We ran BEEF-vdW on rev-vdW-DF2 geometries on an ordered monolayer of the sulfonic acid C12H26O3S (R-SO3H → RSO3* + ½ H2, R = dodecyl) on clean Ni(111) (4.81 molecules per nm², 1 per cell) (remark: not checked against measurements) and found that its average reaction energy per adsorbate (uncoated surface and gas as reference, negative = favourable) is -1.50 eV and its work function of the bare surface is 5.28 eV.
When an ordered monolayer of the thiol C8H18S (R-SH → RS* + ½ H2, R = octyl) on bare WC(0001), ending in W (3.9 molecules per nm², 2 per cell) is calculated with optB88-vdW on rev-vdW-DF2 geometries (remark: not checked against measurements), the average reaction energy per adsorbate (uncoated surface and gas as reference, negative = favourable) is -3.33 eV.
We ran r2SCAN+rVV10 on rev-vdW-DF2 geometries on an ordered monolayer of the phosphonic acid C11H25O4P (R-PO(OH)2 → RPO3H* + ½ H2, R = 11-hydroxyundecyl) on bare Pt(111) (3.75 molecules per nm², 1 per cell) (remark: not checked against measurements) and found that its average reaction energy per adsorbate (uncoated surface and gas as reference, negative = favourable) is -2.00 eV and its work function of the bare surface is 5.84 eV.
When an ordered monolayer of the carboxylic acid C12H25NO2 (R-COOH → RCOO* + ½ H2, R = 11-aminoundecyl) on bare Rh(111) (4.02 molecules per nm², 1 per cell) is calculated with BEEF-vdW on rev-vdW-DF2 geometries (remark: not checked against measurements), the average reaction energy per adsorbate (uncoated surface and gas as reference, negative = favourable) is -1.37 eV and the work function of the bare surface is 5.36 eV.
We ran BEEF-vdW on rev-vdW-DF2 geometries on an ordered monolayer of the thiol C10H5F17S (R-SH → RS* + H*, R = 1H,1H,2H,2H-perfluorodecyl, H* on a surface anion) on bare AlN(10-10) (2.59 molecules per nm², 2 per cell) (remark: not checked against measurements; a packing with broken molecules is lower, so the layer may not last) and found that its average reaction energy per adsorbate (uncoated surface and gas as reference, negative = favourable) is -3.49 eV.
When an ordered monolayer of the carboxylic acid C12H24O3 (R-COOH → RCOO* + H*, R = 11-hydroxyundecyl, H* on a surface anion) on bare anatase TiO2(101) (2.58 molecules per nm², 1 per cell) is calculated with BEEF-vdW on rev-vdW-DF2 geometries (remark: not checked against measurements), the average reaction energy per adsorbate (uncoated surface and gas as reference, negative = favourable) is -1.70 eV.
We ran rev-vdW-DF2 on an ordered monolayer of the amine C18H39N (R-NH2 → RNH2*, R = octadecyl) on clean alpha-Al2O3 (1-102) (4.11 molecules per nm², 1 per cell) (remark: not checked against measurements) and found that its average reaction energy per adsorbate (uncoated surface and gas as reference, negative = favourable) is -3.22 eV and its reaction energy per unit area relative to the uncoated surface and gas-phase molecules (negative = favorable) is -13.2 eV/nm².
When an ordered monolayer of the carboxylic acid C7HF5O2 (R-COOH → RCOO* + H*, R = pentafluorophenyl, H* on a surface anion) on bare (10-10) surface of GaN (3.04 molecules per nm², 1 per cell) is calculated with optB88-vdW on rev-vdW-DF2 geometries (remark: not checked against measurements), the average reaction energy per adsorbate (uncoated surface and gas as reference, negative = favourable) is -4.09 eV.
When an ordered monolayer of the alkyne C8H6 (R-C≡CH → RCC* + ½ H2, R = phenyl) on bare (100) surface of TiN (3.74 molecules per nm², 1 per cell) is calculated with r2SCAN+rVV10 on rev-vdW-DF2 geometries (remark: not checked against measurements), the average reaction energy per adsorbate (uncoated surface and gas as reference, negative = favourable) is -0.86 eV and the work function of the bare surface is 2.80 eV.
We ran optB88-vdW on rev-vdW-DF2 geometries on an ordered monolayer of the phosphonic acid C6H2F5O3P (R-PO(OH)2 → RPO3H* + H*, R = pentafluorophenyl, H* on a surface anion) on bare monoclinic HfO2(-111) substrate (3.44 molecules per nm², 3 per cell) (remark: not checked against measurements) and found that its average reaction energy per adsorbate (uncoated surface and gas as reference, negative = favourable) is -3.80 eV.
When an ordered monolayer of the carboxylic acid C19H38O2 (R-COOH → RCOO* + H*, R = octadecyl, H* on a surface anion) on bare (110) surface of RuO2 (5.1 molecules per nm², 2 per cell) is calculated with BEEF-vdW on rev-vdW-DF2 geometries (remark: not checked against measurements; r2SCAN+rVV10's magnetism here may be an artefact; not every molecule is bonded to the surface; protons moved, so the layer isn't quite the equation's product; without spin, though the layer may be magnetic), the average reaction energy per adsorbate (uncoated surface and gas as reference, negative = favourable) is -2.10 eV.
We ran rev-vdW-DF2 on an ordered monolayer of the carboxylic acid C12H24O3 (R-COOH → RCOO* + H*, R = 11-hydroxyundecyl, H* on a surface anion) on bare SnO2(110) in the rutile structure (2.33 molecules per nm², 1 per cell) (remark: not checked against measurements; sensitive to the slab's thickness) and found that its average reaction energy per adsorbate (uncoated surface and gas as reference, negative = favourable) is -3.37 eV and its reaction energy per unit area relative to the uncoated surface and gas-phase molecules (negative = favorable) is -7.9 eV/nm².
When an ordered monolayer of the thiol C6H6S (R-SH → RS* + ½ H2, R = phenyl) on bare RuAl(110) (3.19 molecules per nm², 2 per cell) is calculated with rev-vdW-DF2 (remark: not checked against measurements; r2SCAN+rVV10's magnetism here may be an artefact; a ring has leant over, and binds through its carbons), the average reaction energy per adsorbate (uncoated surface and gas as reference, negative = favourable) is -2.79 eV and the reaction energy per unit area relative to the uncoated surface and gas-phase molecules (negative = favorable) is -8.9 eV/nm².
We ran rev-vdW-DF2 on an ordered monolayer of the carboxylic acid C7H6O2 (R-COOH → RCOO* + ½ H2, R = phenyl) on bare Pd(111) (3.81 molecules per nm², 2 per cell) (remark: not checked against measurements; r2SCAN+rVV10's magnetism here may be an artefact) and found that its average reaction energy per adsorbate (uncoated surface and gas as reference, negative = favourable) is -0.61 eV, its reaction energy per unit area relative to the uncoated surface and gas-phase molecules (negative = favorable) is -2.3 eV/nm² and its work function of the bare surface is 5.57 eV.
We ran rev-vdW-DF2 on an ordered monolayer of the phosphonic acid C8H19O3P (R-PO(OH)2 → RPO3H* + ½ H2, R = octyl) on clean Cu(110) (3.19 molecules per nm², 2 per cell) (remark: not checked against measurements; a thicker slab binds a little more weakly) and found that its average reaction energy per adsorbate (uncoated surface and gas as reference, negative = favourable) is -2.35 eV and its reaction energy per unit area relative to the uncoated surface and gas-phase molecules (negative = favorable) is -7.5 eV/nm².
When an ordered monolayer of the thiol C11H22S (R-SH → RS* + ½ H2, R = undec-10-enyl) on clean Au(111) (3.92 molecules per nm², 2 per cell) is calculated with BEEF-vdW on rev-vdW-DF2 geometries (remark: not checked against measurements; without the metal adatoms that real thiolates bind; without the herringbone reconstruction), the average reaction energy per adsorbate (uncoated surface and gas as reference, negative = favourable) is -0.70 eV.
We ran r2SCAN+rVV10 on rev-vdW-DF2 geometries on an ordered monolayer of the amine C6H7N (R-NH2 → RNH2*, R = phenyl) on uncoated hexagonal La2O3 (0001) (2.99 molecules per nm², 2 per cell) (remark: not checked against measurements) and found that its average reaction energy per adsorbate (uncoated surface and gas as reference, negative = favourable) is -1.10 eV.
We ran optB88-vdW on rev-vdW-DF2 geometries on an ordered monolayer of the sulfonic acid C6H6O3S (R-SO3H → RSO3* + ½ H2, R = phenyl) on bare (110) surface of NiAl (4.33 molecules per nm², 2 per cell) (remark: not checked against measurements) and found that its average reaction energy per adsorbate (uncoated surface and gas as reference, negative = favourable) is -2.08 eV.
We ran BEEF-vdW on rev-vdW-DF2 geometries on an ordered monolayer of the thiol C7H8S (R-SH → RS* + ½ H2, R = benzyl) on clean Ir(111) (3.93 molecules per nm², 2 per cell) (remark: not checked against measurements; a thicker slab probably binds a little more strongly) and found that its average reaction energy per adsorbate (uncoated surface and gas as reference, negative = favourable) is -1.65 eV.
When an ordered monolayer of the amine C8H19N (R-NH2 → RNH2*, R = octyl) on bare (100) surface of MgO (4.55 molecules per nm², 2 per cell) is calculated with rev-vdW-DF2 (remark: not checked against measurements), the average reaction energy per adsorbate (uncoated surface and gas as reference, negative = favourable) is -1.22 eV and the reaction energy per unit area relative to the uncoated surface and gas-phase molecules (negative = favorable) is -5.6 eV/nm².
When an ordered monolayer of the alcohol C18H38O (R-OH → RO* + ½ H2, R = octadecyl) on bare Co(0001) (3.81 molecules per nm², 1 per cell) is calculated with BEEF-vdW on rev-vdW-DF2 geometries (remark: not checked against measurements), the average reaction energy per adsorbate (uncoated surface and gas as reference, negative = favourable) is -1.76 eV and the work function of the bare surface is 5.13 eV.
When an ordered monolayer of the thiol C18H38S (R-SH → RS* + ½ H2, R = octadecyl) on bare (001) face of tetragonal W2N adopting the β-Mo2N structure (5.46 molecules per nm², 1 per cell) is calculated with BEEF-vdW on rev-vdW-DF2 geometries (remark: not checked against measurements; the uncoated surface has a lower, rebuilt form), the average reaction energy per adsorbate (uncoated surface and gas as reference, negative = favourable) is -2.88 eV.
When an ordered monolayer of the phosphonic acid C6H7O3P (R-PO(OH)2 → RPO3H* + H*, R = phenyl, H* on a surface anion) on bare tetragonal SrTiO3(001), TiO2-ended (4.95 molecules per nm², 3 per cell) is calculated with BEEF-vdW on rev-vdW-DF2 geometries (remark: not checked against measurements; not every molecule is bonded to the surface; protons moved, so the layer isn't quite the equation's product), the average reaction energy per adsorbate (uncoated surface and gas as reference, negative = favourable) is -2.03 eV.
When an ordered monolayer of the amine C8H19N (R-NH2 → RNH2*, R = octyl) on clean Re(0001) (4.36 molecules per nm², 2 per cell) is calculated with rev-vdW-DF2 (remark: not checked against measurements), the average reaction energy per adsorbate (uncoated surface and gas as reference, negative = favourable) is -1.54 eV, the reaction energy per unit area relative to the uncoated surface and gas-phase molecules (negative = favorable) is -6.7 eV/nm² and the work function of the bare surface is 5.28 eV.
We ran BEEF-vdW on rev-vdW-DF2 geometries on an ordered monolayer of the aminosilane C16H34F3NSi (O-H* + R-SiMe2(NMe2) → O-SiMe2R* + HNMe2, R = 12,12,12-trifluorododecyl) on 4H-SiC(0001), with one OH on each top Si atom (3.05 molecules per nm², 1 per cell) (remark: not checked against measurements; on the hexagonally stacked one of this polytype's two terraces; the reference surface relaxed to a lower form) and found that its average reaction energy per adsorbate (uncoated surface and gas as reference, negative = favourable) is -0.62 eV.
We ran rev-vdW-DF2 on an ordered monolayer of the thiol C18H38S (R-SH → RS* + H*, R = octadecyl, H* on a surface anion) on bare GeO2(110) in the rutile structure (4.2 molecules per nm², 3 per cell) (remark: not checked against measurements; sensitive to the slab's thickness; not every molecule is bonded to the surface; protons moved, so the layer isn't quite the equation's product) and found that its average reaction energy per adsorbate (uncoated surface and gas as reference, negative = favourable) is -2.52 eV and its reaction energy per unit area relative to the uncoated surface and gas-phase molecules (negative = favorable) is -10.6 eV/nm².
We ran r2SCAN+rVV10 on rev-vdW-DF2 geometries on an ordered monolayer of the carboxylic acid C8H8O2 (R-COOH → RCOO* + ½ H2, R = benzyl) on bare Ag(111) (3.97 molecules per nm², 2 per cell) (remark: not checked against measurements) and found that its average reaction energy per adsorbate (uncoated surface and gas as reference, negative = favourable) is -0.91 eV and its work function of the bare surface is 4.53 eV.
When an ordered monolayer of the phosphonic acid C18H39O3P (R-PO(OH)2 → RPO3* + H2, R = octadecyl) on clean Ta(110) (3.72 molecules per nm², 2 per cell) is calculated with rev-vdW-DF2 (remark: not checked against measurements), the average reaction energy per adsorbate (uncoated surface and gas as reference, negative = favourable) is -5.52 eV, the reaction energy per unit area relative to the uncoated surface and gas-phase molecules (negative = favorable) is -20.6 eV/nm² and the work function of the bare surface is 5.05 eV.
When an ordered monolayer of the amine C10H6F17N (R-NH2 → RNH2*, R = 1H,1H,2H,2H-perfluorodecyl) on clean Ru(0001) (2.27 molecules per nm², 1 per cell) is calculated with optB88-vdW on rev-vdW-DF2 geometries (remark: not checked against measurements), the average reaction energy per adsorbate (uncoated surface and gas as reference, negative = favourable) is -2.35 eV.
When an ordered monolayer of the sulfonic acid C12H26O3S (R-SO3H → RSO3* + H*, R = dodecyl, H* on a surface anion) on clean β-Ga2O3(010) (1.46 molecules per nm², 1 per cell) is calculated with BEEF-vdW on rev-vdW-DF2 geometries (remark: not checked against measurements; the uncoated surface has a lower, rebuilt form), the average reaction energy per adsorbate (uncoated surface and gas as reference, negative = favourable) is -3.73 eV.
When an ordered monolayer of the carboxylic acid C19H38O2 (R-COOH → RCOO* + ½ H2, R = octadecyl) on bare (100) surface of ZrN (4.77 molecules per nm², 1 per cell) is calculated with BEEF-vdW on rev-vdW-DF2 geometries (remark: not checked against measurements), the average reaction energy per adsorbate (uncoated surface and gas as reference, negative = favourable) is -3.96 eV and the work function of the bare surface is 2.71 eV.
When an ordered monolayer of the phosphonic acid C7H9O3P (R-PO(OH)2 → RPO3H* + H*, R = benzyl, H* on a surface anion) on bare monoclinic WO3(001) substrate (1.84 molecules per nm², 1 per cell) is calculated with r2SCAN+rVV10 on rev-vdW-DF2 geometries (remark: not checked against measurements; protons moved, so the layer isn't quite the equation's product), the average reaction energy per adsorbate (uncoated surface and gas as reference, negative = favourable) is -2.41 eV.